Simulation summary

* Cu3VSe2S2 in Cmm2: r2SCAN refractive index for polarisation parallel to the a-axis 2.728, refractive index for light polarized along the b axis 2.692, refractive index for polarisation parallel to the c-axis 2.689
* Ba5P2O2 in Ima2: r2SCAN+rVV10 and r2SCAN max. longitudinal piezo coefficient e 0.87 C/m2, highest longitudinal piezoelectric charge constant d 26.0 pC/N, maximum shear piezoelectric response d_shear 34.1 pC/N, hydrostatic charge coefficient dh (absolute value) 2.1 pC/N, effective g33 along the optimum direction 119 mV m/N, maximum thickness-mode electromechanical coupling coefficient k_t² 6.1 %